Computed values

compound	symmetry	system	method	result
ICl2	P1	-	r2SCAN+rVV10	ΔEf -0.30 eV per atom
trigonal BiMg3Sb	P3m1	-	r2SCAN+rVV10	mean atoms-in-molecules (AIM) charge on Mg 1.56 e; mean atoms-in-molecules (AIM) charge on Bi -2.29 e; mean atoms-in-molecules (AIM) charge on Sb -2.38 e
cubic AuPtScY	F-43m	197Au Mössbauer effect	DFT (r2SCAN)	quadrupole splitting ΔEQ of Au 0.00 mm/s
ScRhCuSi2	I-4m2	-	DFT (r2SCAN)	abs. cross section per particle volume (small sphere in water, 400–700 nm) 21 μm²/μm³; abs. cross section per particle volume (small sphere in water, 700–1350 nm) 6.1 μm²/μm³
tetragonal FeTi5Sb2	I4/mcm	-	DFT (r2SCAN)	plasma energy ħω_p 2.54 eV; root mean square (RMS) electron velocity on the Fermi surface 2.17 ×10⁵ m/s; ρ0λ product 18.7 ×10⁻¹⁶ Ω m²; smallest intraband plasma frequency 2.08 eV; largest principal plasma frequency 3.26 eV; ρ × λ (best axis) 11.9 ×10⁻¹⁶ Ω m²
tetragonal BiAuCa2	P4/mmm	-	r2SCAN+rVV10	volume 26.4 Å³/atom
rhombohedral Ni4SrSb2	R-3m	-	DFT (r2SCAN)	ε″ (interband, 3 eV) 6.7; ε″ (interband, 5 eV) 8.0
orthorhombic AgBaGe2	Cmcm	-	DFT (r2SCAN)	abs. cross section per particle volume (small sphere in water, 400–700 nm) 17 μm²/μm³; abs. cross section per particle volume (small sphere in water, 700–1350 nm) 5.7 μm²/μm³
La3Ir2Ga9	Immm	-	DFT (r2SCAN)	DOS(EF) 0.42 per eV per atom
trigonal InZn2Au2Ca	P-3m1	-	DFT (r2SCAN)	elastic constant C11 150 GPa; elastic constant C12 79.2 GPa; elastic constant C13 46.1 GPa; elastic constant C33 64.8 GPa; elastic constant C44 26.9 GPa; elastic constant C14 5.4 GPa
Tl3GdBr6	P21/c	-	r2SCAN+rVV10	mean atoms-in-molecules (AIM) charge on Tl 0.70 e; mean atoms-in-molecules (AIM) charge on Gd 2.00 e; mean atoms-in-molecules (AIM) charge on Br -0.68 e
rhombohedral CsNaB2F8	R-3	-	r2SCAN + SOC	spin splitting of the valence band 0.00 meV; valence-band spin-splitting constant 0.00 eV Å; conduction-electron spin splitting 0.00 meV; conduction-band spin-splitting coefficient α 0.00 eV Å